First-principles data

Within r²SCAN, CrB-type ScSi is found to have a magnetization M of 0.00 μB/atom.